First-principles data

Task: estimate the transition-state theory on ωB97M-V//r2SCAN+rVV10 result for the reaction O-H* + AlMe2(OiPr) → O-AlMe2* + iPrOH (AlMe2(OiPr) = isopropoxodimethylaluminium) at a full inhibitor layer of bis(dimethylamino)dimethylsilane (bound by SiMe2(NMe2)2 + H* → SiC4H12N* + C2H7N; 2.1 per nm²), less one molecule per cell, on a-SiO<sub>2</sub> slab with 4.1 surface OH per nm² (1.45 nm² surface unit cell, gas-phase pressure of 10 Pa) (remark: not checked against measurements; one patch of a glass that a learned potential made; the reference layer relaxed to a lower form; the slab has a lower form; with estimated vibrations).
Answer: activation energy for reaction out of the adsorbed state from the Arrhenius equation at 250 °C 0.74 eV, log10(k/s⁻¹) from the adsorbed state at 250 °C 5.9, log10(k<sub>rev</sub>/s⁻¹) at 250 °C 4.6, E<sub>A</sub> (Arrhenius) for volatile product desorption at 250 °C 1.33 eV, base-10 logarithm of the product desorption rate constant in s⁻¹ at 250 °C 4.2 and log10 of the reactive sticking coefficient at 250 °C -0.1

Task: estimate the HISS result for a vacancy of Al in alpha-Al2O3 (space group R-3c) (net spin 2 μB at charge -1 and 1 μB at charge -2, in a metastable form at charge -1) (remark: such values missed their lab check).
Answer: Franck–Condon energy E<sub>FC</sub> in final charge state -1, from the ground-state geometry of initial charge state -2 1.58 eV, Huang–Rhys S of the final charge state -1 after a vertical transition at the geometry of charge state -2 23, energy of the effective phonon mode at charge -1, 1D configuration coordinate for the -1/-2 transition 63 meV, Franck–Condon energy E<sub>FC</sub> in final charge state -2, from the ground-state geometry of initial charge state -1 1.71 eV, Huang–Rhys S of the final charge state -2 after a vertical transition at the geometry of charge state -1 23 and energy of the effective phonon mode at charge -2, 1D configuration coordinate for the -1/-2 transition 68 meV

Task: estimate the TASK result for an O vacancy near the interface of amorphous Al2O3 on amorphous InGa3Zn2O8 (0.8 Å into the amorphous InGa3Zn2O8 from interface 2, at a site bonded to 1 Al + 2 Ga) (remark: one site in one model; shallow levels aren't counted; a lower structure may be missing).
Answer: stable defect charge from VBM to CBM of amorphous InGa<sub>3</sub>Zn<sub>2</sub>O<sub>8</sub> 2 e

Task: estimate the r2SCAN on r2SCAN+rVV10 geometries result for a free-standing (100) film of 6 cation layers cut from polar orthorhombic (Pca21) Hf0.5Zr0.5O2 (polar axis c, Hf and Zr in alternate planes, 1×2 cell, bare, doped with 2 N for O and 1 O vacancy per 51 Å² cell, dopants in the outermost cation layer at the face with the lower vacuum level before doping) (remark: not checked against measurements; the doped film is only metastable).
Answer: E<sub>sol</sub> (NH<sub>3</sub> in, H<sub>2</sub>O out) 2.883 eV per N and Δ(ΔE<sub>vac</sub>) on doping (higher minus lower vacuum-level face of the undoped film) -0.13 eV